DFT results

Compound  Case  Theory  Remark  Result
substitutional Ge at the SiO2/Si(110) interface, Si site, abrupt interface model  1.59×10¹⁴ per cm²  HSE06  energies inside the oxide are probably several eV too high; an idealized interface; this method failed its lab check  energy relative to the main interface site (in place of Si, in the interior of Si) 0.05 eV; energy relative to the main interface site (in place of Si, in the second atomic layer of Si) 0.00 eV; energy relative to the main interface site (in place of Si, in the interior of SiO2) 3.74 eV
As in place of Si at the interface of Ti5Si3(0001) on Si(111)  1.95×10¹⁴ per cm²  r2SCAN  another sort of site lies lower; the contact is strongly strained; an idealized interface; this method failed its lab check  energy relative to the main interface site (in place of Si, in the second atomic layer of Ti5Si3) 0.00 eV; energy relative to the main interface site (in place of Si, in the third atomic layer of Ti5Si3) 0.24 eV; energy relative to the main interface site (as an interstitial, in the interface) -0.50 eV; energy relative to the main interface site (as an interstitial, in the interior of Ti5Si3) -1.19 eV; energy relative to the main interface site (in place of Si, in the interior of Ti5Si3) 0.19 eV
N_Si at the PtSi(001)/Si(001) interface  0.84×10¹⁴ per cm²  HSE06  another sort of site lies lower; this method puts another site lower; an idealized interface; the same calculation in r2SCAN failed its lab check  energy relative to the main interface site (in place of Si, in the third atomic layer of Si) 0.81 eV; energy relative to the main interface site (in place of Si, in the first atomic layer of Si) -0.08 eV; energy relative to the main interface site (as an interstitial, in the interface) -1.36 eV; energy relative to the main interface site (in place of Si, in the first atomic layer of PtSi) 0.00 eV; energy relative to the main interface site (in place of Si, in the interior of PtSi) 2.70 eV
Pt in place of Ni at the interface of NiGe(010) on Ge(001)  1.55×10¹⁴ per cm²  r2SCAN  an idealized interface; this method failed its lab check  energy relative to the main interface site (in place of Ge, in the interior of Ge) 1.52 eV; energy relative to the main interface site (in place of Ni, in the second atomic layer of NiGe) 0.00 eV; energy relative to the main interface site (in place of Ni, in the third atomic layer of NiGe) 0.32 eV; energy relative to the main interface site (in place of Ni, in the interior of NiGe) 0.31 eV
interstitial H at the Al0.25Ga0.75As/GaAs(001) interface  1.56×10¹⁴ per cm²  HSE06  -  energy relative to the main interface site (as an interstitial, in the interior of GaAs) 0.05 eV; energy relative to the main interface site (as an interstitial, in the interface) 0.00 eV; energy relative to the main interface site (as an interstitial, in the interior of Al0.25Ga0.75As) 0.00 eV
N in place of Ge at the interface of Al(001) on Ge(001)  1.55×10¹⁴ per cm²  HSE06  another sort of site lies lower; an idealized interface; the same calculation in r2SCAN failed its lab check  energy relative to the main interface site (in place of Ge, in the interior of Ge) 3.06 eV; energy relative to the main interface site (in place of Ge, in the third atomic layer of Ge) 2.53 eV; energy relative to the main interface site (in place of Ge, in the first atomic layer of Ge) 0.00 eV; energy relative to the main interface site (as an interstitial, in the interface) -0.68 eV
AlN on (0001) GaN with Te substitution for N at the interface  2.85×10¹⁴ per cm²  r2SCAN  -  energy relative to the main interface site (in place of N, in the interior of GaN) -0.02 eV; energy relative to the main interface site (in place of N, in the sixth atomic layer of GaN) -0.01 eV; energy relative to the main interface site (in place of N, in the fourth atomic layer of GaN) 0.00 eV; energy relative to the main interface site (in place of N, in the second atomic layer of GaN) 0.10 eV; energy relative to the main interface site (in place of N, in the interior of AlN) 1.33 eV
W dopant on the interfacial Ni site of the NiSi(010)/Si(001) contact  1.69×10¹⁴ per cm²  r2SCAN  an idealized interface; this method failed its lab check  energy relative to the main interface site (as an interstitial, in the interior of Si) 2.99 eV; energy relative to the main interface site (in place of Ni, in the second atomic layer of NiSi) 0.00 eV; energy relative to the main interface site (in place of Ni, in the third atomic layer of NiSi) 0.43 eV; energy relative to the main interface site (in place of Ni, in the interior of NiSi) 0.61 eV
interstitial Na at the GaP/Si(001) interface  1.69×10¹⁴ per cm²  HSE06  -  energy relative to the main interface site (as an interstitial, in the interior of Si) -0.01 eV; energy relative to the main interface site (as an interstitial, in the interface) 0.00 eV; energy relative to the main interface site (as an interstitial, in the interior of GaP) 0.24 eV
substitutional In on the Ge site at the GaAs/Ge(001) interface  1.55×10¹⁴ per cm²  HSE06  -  energy relative to the main interface site (in place of Ge, in the interior of Ge) 0.72 eV; energy relative to the main interface site (in place of Ge, in the first atomic layer of Ge) 0.00 eV
interstitial Fe at the β-Si3N4/Si(111) interface  1.95×10¹⁴ per cm²  HSE06  another sort of site lies lower; energies inside the insulator are largely the cost of charging the slab; an idealized interface; this method failed its lab check  energy relative to the main interface site (as an interstitial, in the interior of Si) 0.45 eV; energy relative to the main interface site (as an interstitial, in the interface) 0.00 eV; energy relative to the main interface site (in place of N, in the interface) -0.75 eV
substitutional Al impurity (Ge or Si site) at the Ge-on-Si(110) interface  1.59×10¹⁴ per cm²  r2SCAN  -  energy relative to the main interface site (in place of Si, in the interior of Si) 0.58 eV; energy relative to the main interface site (in place of Si, in the fifth atomic layer of Si) 0.56 eV; energy relative to the main interface site (in place of Si, in the third atomic layer of Si) 0.50 eV; energy relative to the main interface site (in place of Si, in the second atomic layer of Si) 0.46 eV; energy relative to the main interface site (in place of Si, in the first atomic layer of Si) 0.32 eV; energy relative to the main interface site (in place of Ge, in the first atomic layer of Ge) 0.12 eV